First-principles data

unsupported (111) nanosheet comprising 6 cationic layers of orthorhombic Pca21-HfO2, polar c direction, each 90 Å² 1×2 cell carrying 2 OH⁻ on its positive polar surface and as many H⁺ on its negative one, with 1 Si in place of Hf in the outermost cation plane on the negative side by LDA on r2SCAN+rVV10 geometries (remark: the same calculation in r2SCAN+rVV10 missed its lab check) => segregation energy from the film's middle (negative if favorable) -0.982 eV per Si
unsupported (111) nanosheet comprising 6 cationic layers of orthorhombic Pca21-Hf0.5Zr0.5O2, polar axis c, Hf and Zr in alternate planes, with 1 × (OH⁻ added on the positive face and H⁺ added on the negative face), doped with 1 Si for Hf per 45 Å² cell, dopants in the outermost cation layer at the polarization's negative face by one-shot HSE06 on r2SCAN+rVV10 orbitals and geometries (remark: the same calculation in r2SCAN+rVV10 missed its lab check; includes a lasting rearrangement of the host) => segregation energy from the film's middle (negative if favorable) -1.476 eV per Si
m-ZrO2 (-111) slab in vacuum (P21/c, 6 cation layers), 2×1, bare, 1 Si for Zr per cell (89 Å²), dopants in the topmost cation layer by one-shot HSE06 on r2SCAN+rVV10 orbitals and geometries (remark: the same calculation in r2SCAN+rVV10 missed its lab check) => segregation energy from the film's middle (negative if favorable) -1.428 eV per Si